Simulation summary

* AuCu3-type ThSn3 (Pm-3m), -2% biaxial strain in the (001) plane: GGA-PBEsol minimum optical phonon frequency ω$_{min}$ at the Γ point (imaginary modes negative) 75.13 cm⁻¹
* L12 TiPt$_{3}$ (Pm$\bar{3}$m, cubic), +2.4% (001) biaxial strain, out-of-plane dimension fixed: r²SCAN minimum optical phonon frequency ω$_{min}$ at the Γ point (imaginary modes negative) 80.78 cm⁻¹
* SSe$_4$Sn$_3$Te (#8): PET-OMat-S (machine-learned potential) (remark: doubtful: it relaxed to a cell whose proportions differ from the given one's by over 8%) minimum optical phonon frequency ω$_{min}$ at the Γ point (imaginary modes negative) 50.98 cm⁻¹
* ZnGeN2 (R3m), at 2.5 GPa: PET-OMat-S (machine-learned potential) minimum optical phonon frequency ω$_{min}$ at the Γ point (imaginary modes negative) 121.2 cm⁻¹
* Ti$_{4}$CN$_{3}$ (Pm$\bar{3}$m, cubic): GGA-PBEsol minimum optical phonon frequency ω$_{min}$ at the Γ point (imaginary modes negative) 279.5 cm⁻¹
* CdPbO$_{2}$ (P4mm, tetragonal): LDA minimum optical phonon frequency ω$_{min}$ at the Γ point (imaginary modes negative) 109.4 cm⁻¹
* ordered Ta$_{0.5}$Nb$_{0.5}$P (Imm2, orthorhombic), (100) in-plane biaxial strain of +1%: GGA-PBEsol minimum optical phonon frequency ω$_{min}$ at the Γ point (imaginary modes negative) 159.1 cm⁻¹
* AlB2-type NbB$_{2}$, (0001) in-plane biaxial strain of +2.4%: r²SCAN minimum optical phonon frequency ω$_{min}$ at the Γ point (imaginary modes negative) 404.4 cm⁻¹
* WO3 (Cmcm), -3% uniaxial strain along [100]: revPBE minimum optical phonon frequency ω$_{min}$ at the Γ point (imaginary modes negative) -58.22 cm⁻¹
* Sn$_{2}$PbSi (P$\bar{4}$m2, tetragonal): PET-MAD-S 1.6 (machine-learned potential) minimum optical phonon frequency ω$_{min}$ at the Γ point (imaginary modes negative) 40.15 cm⁻¹
* ordered In$_{0.5}$Ga$_{0.25}$Al$_{0.25}$Sb (P$\bar{4}$m2, tetragonal): GGA-PBE minimum optical phonon frequency ω$_{min}$ at the Γ point (imaginary modes negative) 40.20 cm⁻¹
* HfSTe (P3m1, trigonal): optB88-vdW minimum optical phonon frequency ω$_{min}$ at the Γ point (imaginary modes negative) 76.87 cm⁻¹
* TiCoPt$_{3}$Si$_{10}$ (R3m, rhombohedral): PET-OMat-S (machine-learned potential) minimum optical phonon frequency ω$_{min}$ at the Γ point (imaginary modes negative) 22.18 cm⁻¹
* wurtzite ZnTe (P63mc): GGA-PBEsol minimum optical phonon frequency ω$_{min}$ at the Γ point (imaginary modes negative) 44.36 cm⁻¹
* ordered GeS$_{0.5}$Te$_{0.5}$ (Pm, monoclinic), under +1.5% shear between [001] and [010]: CHGNet 0.3.0 (machine-learned potential) minimum optical phonon frequency ω$_{min}$ at the Γ point (imaginary modes negative) 38.96 cm⁻¹
* rock-salt ZrN, +2% (001) biaxial strain, out-of-plane dimension fixed: GGA-PBEsol minimum optical phonon frequency ω$_{min}$ at the Γ point (imaginary modes negative) 445.1 cm⁻¹
* ordered Mg$_{0.5}$Zn$_{0.5}$Se (R$\bar{3}$m, rhombohedral), under uniaxial strain of -1% in the [0001] direction: GGA-PBEsol minimum optical phonon frequency ω$_{min}$ at the Γ point (imaginary modes negative) 68.21 cm⁻¹
* beta-Y$_{2}$Si$_{2}$O$_{7}$ (C2/m, monoclinic), +1.5% axial strain along [010] at fixed cross-section: MACE-MPA-0 (machine-learned potential) minimum optical phonon frequency ω$_{min}$ at the Γ point (imaginary modes negative) 112.7 cm⁻¹
* Pb2TiSnO6 (P4mm): MACE-MPA-0 (machine-learned potential) minimum optical phonon frequency ω$_{min}$ at the Γ point (imaginary modes negative) 26.02 cm⁻¹
* ordered Sc$_{0.5}$In$_{0.5}$N (P4/mmm, tetragonal): PET-OMat-S (machine-learned potential) minimum optical phonon frequency ω$_{min}$ at the Γ point (imaginary modes negative) 151.4 cm⁻¹
* ordered Mg$_{0.5}$Zn$_{0.5}$Cl$_{2}$ (Cmmm, orthorhombic): SevenNet-l3i5 (machine-learned potential) minimum optical phonon frequency ω$_{min}$ at the Γ point (imaginary modes negative) -27.96 cm⁻¹
* ordered In$_{0.5}$Ga$_{0.5}$P$_{0.5}$As$_{0.5}$ (P3m1, trigonal), at 1 GPa: GFN1-xTB (tight binding) minimum optical phonon frequency ω$_{min}$ at the Γ point (imaginary modes negative) 35.64 cm⁻¹
* LaYAl$_{2}$O$_{6}$ (R32, rhombohedral), under uniaxial strain of +3.6% in the [11$\bar{2}$0] direction: r2SCAN+D3(BJ) (remark: doubtful: the cells may differ in a second way, such as a distortion that only some of them made, so their differences needn't come from the stated change) minimum optical phonon frequency ω$_{min}$ at the Γ point (imaginary modes negative) -73.88 cm⁻¹, mean electronic dielectric constant ε$_{∞}$ 4.149
* HfWO$_{4}$ (Cmmm, orthorhombic): SevenNet-l3i5 (machine-learned potential) (remark: doubtful: it relaxed to a cell whose proportions differ from the given one's by over 8%) minimum optical phonon frequency ω$_{min}$ at the Γ point (imaginary modes negative) 79.06 cm⁻¹